## LiGaSnSe4 in I-4
r²SCAN + spin-orbit coupling results
valence spin splitting: 31 meV
conduction spin splitting: 0.00 meV

## monoclinic C7H13BCl3NTi in P2_1
r²SCAN + spin-orbit coupling results
valence spin splitting: 1 meV
conduction spin splitting: 2 meV

## SrCuO2I in Cmcm
r²SCAN + spin-orbit coupling results
valence spin splitting: 0.00 meV
valence spin splitting coefficient α: 0.00 eV Å
conduction spin splitting: 0.00 meV
conduction spin splitting coefficient α: 0.00 eV Å

## C10H18N2O8Zn in P21/c
r²SCAN + spin-orbit coupling results
valence spin splitting: 0.00 meV
valence spin splitting coefficient α: 0.00 eV Å
conduction spin splitting: 0.00 meV
conduction spin splitting coefficient α: 0.00 eV Å